DFT results

| compound | space group | case | theory | remark | formation energy [eV] |
|---|---|---|---|---|---|
| TaW2N3 | P-6m2 | neutral N vacancy (next to 6 W), 24-atom cell, from the pure elements | MACE-MPA-0 (machine-learned potential) | - | 1.22 |
| W$_3$MoS$_8$ | #187 | neutral molybdenum antisite on the tungsten site (site 2 of 2), relative to the pure elements, supercell of 36 atoms | DFT-LDA | doubtful: it includes the strain energy of another functional's geometry | -0.22 |